Computed values

| crystal | system | method | electronic density of states near the Fermi level (within about 0.4 eV) [states/eV per atom] | DOS spin polarization near EF [%] | highest spin moment of any atom [Bohr magnetons] |
|---|---|---|---|---|---|
| orthorhombic CrAs | (010) facet, 7.2 Å film | LDA | 0.656 | 43.99 | 3.320 |